First-principles data

We ran LAK on r²SCAN geometries on an O atom (bonded to 2 In and 2 Zn; 2.51 Å from the defect) at interstitial H (charge -1; as H on metal; nearest metals Zn at 1.7 Å, In at 1.9 Å, Zn at 3.0 Å, Ga at 3.3 Å and Ga at 3.5 Å) in underdense amorphous InGaZnO4 of density 5.53 g/cm³ (remark: such values missed their lab check; a learned potential made the glass; usually not the lowest form at this charge) and found that its electric quadrupole coupling constant C_Q of the O-17 nucleus is -2.38 MHz.
We ran RPBE on rescaled rev-vdW-DF2 geometries on the Ti5Si3(0001) slab with one C atom substituted at the Si site 5.1 Å below its Si/Ti-terminated surface (remark: the same calculation in rev-vdW-DF2 missed its lab check on pure metals) and found that its substitution energy of C for Si (C referenced to gas-phase CH4 minus 2 H2, Si to solid Si) is 3.43 eV.
When the gas-phase reaction BiMe2(SiH3) → BiMe2 + SiH3 is calculated with CCSD(T)//PBE0-D3(BJ) (remark: not checked against measurements), the ΔH_diss(298 K) of the bond is 218.1 kJ/mol.
We ran optB88-vdW//rev-vdW-DF2 on the reaction AlFI2* → AlFI* + I* on Al-terminated Al3Ta(110) (remark: this method puts whole depositions too far uphill) and found that its surface reaction energy ΔE, each adsorbate in its own cell is 0.47 eV.
When the reaction MoO2Cl* + H2 → MoHO2* + HCl on N-MoO2Cl* on AlN(0001) (surface Al terminated by 75% NH2 and 25% NH3), formed by reaction of MoO2Cl2 with N-H* and elimination of HCl (cell footprint 1.00 nm², gas pressure set to 10 Pa) is calculated with transition-state theory on r²SCAN+rVV10 (remark: not checked against measurements; the polar slab has an unscreened field; the precursor's own reaction is doubtful; the reference surface relaxed to a lower form), the Arrhenius activation energy of the reaction from the adsorbed state at 250 °C is 1.47 eV, the log10 of the prefactor of the reaction from the adsorbed state in s⁻¹ at 250 °C is 9.3, the log10 of the first-order rate constant for reaction of the adsorbed species, in s⁻¹, at 250 °C is -4.8 and the base-10 logarithm of the reactive sticking coefficient, 250 °C is -17.7.
When a free-standing (001) film of 6 cation layers cut from polar orthorhombic (Pca21) HfO2 (polar axis c, with 3 H2O taken up on each face per 26 Å² cell, faces named by its polarization as cut) is calculated with r²SCAN on r²SCAN+rVV10 geometries (remark: the same calculation in r2SCAN+rVV10 missed its lab check; the film left that phase as it relaxed, and what it became depends on the search; rough, as the bare film leaves this phase), the E_ads per H2O on the clean slab (negative if exothermic) is -1.077 eV.
We ran optB88-vdW//r²SCAN+rVV10 on the reaction O-H* + HfCp(OMe)3 → O-Hf(C5H5)(OMe)2* + MeOH (HfCp(OMe)3 = (cyclopentadienyl)trimethoxohafnium) on methylated amorphous SiO2 (a model of SiOCH), with 2.8 Si-CH3 and 1.4 OH per nm² (1.45 nm² cell) (remark: not checked against measurements; one patch of a glass that a learned potential made; the slab may have a lower form) and found that its adsorbed-product state energy with respect to the isolated reactants is -1.52 eV, its reaction energy from the separated reactants to the separated products is -0.94 eV and its E_des of the gaseous product is 0.58 eV.
We ran RPBE//rev-vdW-DF2 on the reaction HCN* → CH* + N* on Rh(111) and found that its intrinsic activation energy of the surface step, from the adsorbed reactant is 0.93 eV and its transition-state energy referenced to the vapour-phase reactant is 0.14 eV.
When the reaction [CH3O3S]* + MoO2Cl2 → Cl* + [CH3O3S]MoO2Cl at a full inhibitor layer of methanesulfonic acid (bound by MeSO3H + OH* → CH3SO3* + H2O; 3.6 per nm²) on amorphous Al2O3 surface with an OH density of 7.2 nm⁻² (1.11 nm² periodic slab model) is calculated with rev-vdW-DF2//r²SCAN+rVV10 (remark: not checked against measurements; one patch of a glass that a learned potential made; the slab has a lower form), the reaction energy from the separated reactants to the separated products is 0.91 eV.
When the gas-phase ion-pair formation e⁻ + MoO2(NMe2)2 → MoO(NMe2)2⁺ + O⁻ + e⁻ is calculated with ωB97M-V//ωB97X-D3(BJ) (remark: not checked against measurements), the thermochemical onset at 0 K is 11.35 eV.
When the surface reaction CH3C(O)CHCCHC_ads → CH2C(O)CHCCHC_ads + H_ads on single-crystal Ru(0001) is calculated with RPBE//rev-vdW-DF2 (remark: not checked against measurements), the surface reaction energy ΔE, each adsorbate in its own cell is -0.10 eV.
When cyclo[CH(CH2CH3)CH2CH2CH2CH2] adsorbed on Co(0001) is calculated with detailed balance with unit sticking on r²SCAN+rVV10//rev-vdW-DF2 (remark: the same calculation in rev-vdW-DF2 missed its lab check on binding energies), the log10(k_des/s⁻¹) at 200 °C is 7.8, the log10(k_des/s⁻¹) at 300 °C is 9.3 and the log10(k_des/s⁻¹) at 400 °C is 10.3.
When an O atom (bonded to C and Ti, and to Si of the surface; one of 2 alike) of intact adsorbed Ti(OMe)4 on adsorbate-free Si(100) with buckled Si-Si dimers in a p(2×2) arrangement (surface coverage 0.85 nm⁻²) is calculated with PBEsol ΔSCF on r²SCAN+rVV10 geometries (remark: not checked against measurements), the core-level O 1s binding-energy shift (relative to O bonded to C and Ti in gaseous Ti(OMe)4) is 0.94 eV.
When a single iodine solute atom on a substitutional site 3.7 Å below the (110) surface of copper is calculated with rev-vdW-DF2, the h_I above the clean-surface top atomic plane is -3.53 Å, the off-site displacement of I is 0.21 Å, the shortest I–Cu distance is 2.64 Å, the QTAIM charge of I is -0.10 e and the largest shift in a host atom's position is 0.41 Å.
When a magnesium-on-boron substitution (Mg_B) in BN (F-43m) (q = -1, n_def = 1 × 10²⁰ cm⁻³, no scattering by free carriers) is calculated with HSE06 (partly with r²SCAN force constants) + T-matrix and Boltzmann transport (remark: the same calculation in r2SCAN missed its lab check on dopants that give free carriers), the phonon thermal conductivity at 300 K with the defect's mass mismatch but unchanged force constants is 640 W/m·K.
We ran harmonic transition-state theory on optB88-vdW//rev-vdW-DF2 on the reaction Cl2* → 2 Cl* on Si-terminated NiSi2(111) (remark: the same calculation in rev-vdW-DF2 missed its lab check on barriers; no saddle, as the path falls straight to the products; a reactant or product has no intact minimum) and found that its log10 of the reverse rate coefficient in s⁻¹ per surface site at 300 °C, for unit coverages of the reacting species is -19.0.
We ran RPBE//r²SCAN+rVV10 on the reaction N-H* + HfCl4 → N-HfCl3* + HCl (first ligand exchange) on θ-TaN(0001), with a full layer of NH in the places of the next N (0.89 nm² simulation cell) (remark: not checked against measurements; its electronic state is in doubt) and found that its adsorption energy before reaction (negative if bound) is 0.61 eV, its reaction energy from separated reactants to separated products is 0.32 eV, its energy of reaction from isolated reactants to adsorbed products, before any product desorbs is 0.26 eV and its desorption energy of the gas-phase product is 0.05 eV.
We ran ωB97X-D3(BJ) on an intermediate of the gas-phase ligand exchange RhCl(CO)2 + SiH2Cl2 → RhH(CO)2 + SiHCl3 (singlet, whose only reacting bonds are the old Rh-Cl and the new Rh-H) and found that its Si-Cl bond distance (bond that forms during the reaction) is 4.31 Å and its Si–Cl Mayer BO (bond made in the reaction) is 0.05.
We ran scalar-relativistic Hartree-Fock on a pair of neutral Ne and Mn atoms in vacuum (lowest potential curve found, separated-atom asymptote set to zero) (remark: not checked against measurements) and found that its pair potential V(r) at r = 0.125 Å is 12104.4 eV, its pair potential V(r) at r = 0.15 Å is 8759.8 eV, its pair potential V(r) at r = 0.2 Å is 4984.9 eV, its pair potential V(r) at r = 0.25 Å is 3108.9 eV, its pair potential V(r) at r = 0.3 Å is 2090.5 eV and its pair potential V(r) at r = 0.35 Å is 1473.9 eV.
When a tantalum-on-gallium substitution (Ta_Ga) in cubic GaP is calculated with hybrid DFT (HSE06) (remark: spin-orbit coupling matters here, and is left out; less sure for a partly filled d or f shell; a charge may not be stable), the transition level ε(+2/+1) measured from the VBM is 0.27 eV and the transition level ε(+2/+1) measured down from the CBM is 1.99 eV.
We ran rev-vdW-DF2//r²SCAN+rVV10 on pristine GaN(10-10) after adsorption of 1.0 HF/nm² (in-plane supercell area: 0.99 nm2) and found that its ΔE_vac vs. the unmodified surface (referenced to the potential deep in the slab) is 0.43 eV.
When Si–O bond scission by the OH⁻ ion in water for the SiH(OSiH3)2–OSiH3 cluster model of hydrogen silsesquioxane (HSQ) (3 additional explicit water molecules, 1 M etchant, associative mechanism) is calculated with ωB97M-V/C-PCM//B3LYP-D4 (remark: this method missed its lab check; the change with temperature is unreliable), the log10 of the Eyring rate constant per bond (s⁻¹) at 80 °C and 1 M etchant is 5.5.
When a C atom (in C7H12HfNO; bonded to 3 H and N; one of 2 alike) of the adsorbed product of the step O-Hf(C5H5)(NMe2)2* + H2O → O-Hf(C5H5)(NMe2)(OH)* + HNMe2 (earlier: HfCp(NMe2)3 binds at O-H and loses NMe2 as HNMe2) on hydroxylated m-ZrO2(-111) at a bridging OH coverage of 4.5 nm⁻² (surface coverage 0.75 nm⁻²) is calculated with PBEsol ΔSCF on r²SCAN+rVV10 geometries (remark: its lab check passed, but had no case like this; the product may have lower forms), the C 1s core-level binding energy (CLBE, from the surface's pre-adsorption vacuum level, aligned to one measured peak) is 290.16 eV.
When a freestanding β-phase ZrNCl monolayer with one Cl atom replaced by O is calculated with r²SCAN+rVV10, the ground-state charge for electron chemical potential at midgap is -1 e.